First-principles data

With r2SCAN meta-GGA, we obtain for titania-II (sheared by +5.4% between the [001] and [100] axes) (remark: without LO-TO splitting) a top zone-centre optical mode of 822 cm⁻¹. As measured, unstrained TiO2 (rutile, P42/mnm) has a highest zone-centre phonon of 826 cm⁻¹ (single crystal, B2g mode). Calculations on VPd7 in No. 139 ([110] axis strained uniaxially by +1%) with MEAM (force field) (remark: without LO-TO splitting) yield a top zone-centre optical mode of 252 cm⁻¹. With GGA-PBEsol, we obtain for KLaSe2 in No. 166 (keeping the KSmSe2 lattice) an average nearest-neighbor distance ⟨d_NN⟩ of 3.031 Å and a mean bond length between the La site and its 6 nearest neighbours of 2.961 Å. With DFT-LDA, we obtain for defect chalcopyrite magnesium gallium selenide a formation energy per atom of -0.8 eV/atom.